Computed values

We ran N12 on rhombohedral IrAuSe2 (#166) and found that its calculated bandgap energy is 0.58 eV.

We ran WC on Sr2LaNbO6 (R-3) and found that its volume is 15.1 Å^3/atom.

When ZrRhAg2 (I4/mmm) is calculated with HSE06, the volume is 17.0 Å^3/atom.

When tetragonal Ag2Co2Ba4CN (#139) is calculated with MACE-MPA-0 (machine-learned potential) (remark: doubtful: the cell and its end members may not have kept one structure), the energy relative to the composition-weighted average of Ba2CoAgN and Ba2CoAgC in their P4/mmm forms is -8.589 meV per atom.

We ran rVV10 on monoclinic CuBrCl (#11) and found that its volume is 23.7 Å^3/atom.

We ran PET-OMAD-S (machine-learned potential) on trigonal Cd4S3Te (#156) and found that its softest optical mode frequency at q = 0 (negative if unstable) is 27.33 cm^-1, its orientation-averaged phonon thermal conductivity at room temperature is 3.533 W/mK, its κ_L perpendicular to c at room temperature is 3.980 W/mK, its c-axis lattice thermal conductivity at room temperature is 2.640 W/mK and its orientation-averaged phonon thermal conductivity at room temperature for isotopically pure material is 3.608 W/mK.

When scheelite VScO4 (-1% biaxial strain in the (110) plane) is calculated with PET-OMAD-S (machine-learned potential), the strain-induced change in total energy is 0.810 meV per atom and the average of the two in-plane principal stresses (tension taken as positive) is -1.250 GPa.

When rhombohedral Sn5SeTe4 (#166) (on the lattice of Pb5SeTe4) is calculated with MVS, the calculated minimum direct band gap is 0.480 eV.

We ran HSE06 on MgZn3F8 (Immm) and found that its calculated bandgap energy is 6.70 eV.

When tetragonal WMo3S12 (#75) is calculated with LDA (remark: doubtful: it includes the strain energy of another functional's geometry), the formation energy is -0.46 eV/atom.

We ran HSE06 on Nb2Mo2CN3 (P2/m) and found that its calculated bandgap energy is 0.00 eV.

When trigonal PbSrS2O8 (#164) (on the lattice of SrCaS2O8) is calculated with r2SCAN, the softest optical mode frequency at q = 0 (negative if unstable) is -77.37 cm^-1.

When CaP2O6 (C2/m) is calculated with r2SCAN (remark: without LO-TO splitting), the ω_max(Γ) is 1281 cm^-1.

When rhombohedral As2SSe2 (#166) is calculated with rVV10 (remark: without LO-TO splitting), the ω_max(Γ) is 247 cm^-1.

We ran rVV10 on monoclinic ScSeF (#12) (+0.75% biaxial strain in the (001) plane) (remark: without LO-TO splitting) and found that its ω_max(Γ) is 373 cm^-1.

We ran vdW-DF2 on trigonal LuY2LaO6 (#156) (-1.5% biaxial strain in the (0001) plane) (remark: doubtful: the cell isn't fully relaxed) and found that its calculated bandgap energy is 3.80 eV.